DFT results

According to r²SCAN+U, with Gd³⁺ and U = 5 eV, GdMgRuB6 in Pbam (U: 5, valence: 3) has a highest filled 4f level in r2SCAN+U of -7.1 eV and a bottom of the unoccupied 4f states (r2SCAN+U) of 4.4 eV.
According to r²SCAN+U, with Gd³⁺ and U = 5 eV, GdScO3 in Pnma (U: 5, valence: 3) has a highest filled 4f level in r2SCAN+U of -4.9 eV and a bottom of the unoccupied 4f states (r2SCAN+U) of 7.0 eV.